crystal	method	remark	reaction energy (each species adsorbed separately) [eV]
Ti(CH3)2* + H* → Ti(CH3)* + CH4* on the Si-terminated TiSi(210) surface (b < c < a)	rev-vdW-DF2	this method puts whole depositions too far uphill	0.39